DFT-r2SCAN run on AgAsSe2(10-14) slab (R-3m, rhombohedral), AgAsSe2-terminated, with AgAsSe2 beneath finished: outer atoms move out from slab middle (Se) = -0.02 Å, outer atoms move out from slab middle (Ag) = -0.02 Å, outer atoms move out from slab middle (As) = -0.07 Å
DFT-r2SCAN run on Gd3CoNi (C2/m), (20-1) surface, ending in Gd over Gd and Co finished: outer atoms move out from slab middle (Gd) = -0.09 Å